DFT results

[r2SCAN meta-GGA] hexagonal Ti₃CrMo₂N₆ in P6̄: electronic DOS in a window of about ±0.4 eV centered on the Fermi energy = 0.242 states/eV per atom, spin polarisation of the electronic states near the Fermi level = 41.28 %, highest spin magnetic moment among all atomic sites = 1.506 μ_B
[MACE-MPA-0 (machine-learned potential)] trigonal ordered CdS₀.₅Se₀.₅ in P3m1, neutral Se vacancy (V_Se) (site 3 of 3), 36-atom cell, from the pure elements: formation energy = 2.77 eV
[DFT (PBE)] rhombohedral CoPtSi₄ in R3̄m: c33 = 239.3 GPa, c44 = 46.95 GPa
[SevenNet-l3i5 (machine-learned potential)] NbN in Fm-3m: highest Gamma-point phonon wavenumber of the calculated cell = 472.6 cm-1
[DFT (PBEsol)] orthorhombic Li₃NbS₂Te₂ in Cmm2, neutral S on the Te site (S_Te), 32-atom cell: average displacement of first-nearest-neighbor atoms away from the defect site = -0.293 Å, maximum change in position of a host atom = 0.350 Å
[DFT (PBEsol)] tetragonal MnFeNi₂ in I4̄m2, (100) face, 5.2 Å film (remark: not the ground state): E_vac − E_F = 4.72 eV
[DFT (PBEsol)] tetragonal HfSiO₄ (hafnium(IV) silicate) in P4̄2₁m: calculated smallest valence-to-conduction band gap at the same k-point = 3.023 eV
[PBE+D3] tetragonal PbSnO₂ in P4/nmm, sheet, 4 layers: calculated smallest valence-to-conduction band gap at the same k-point = 1.620 eV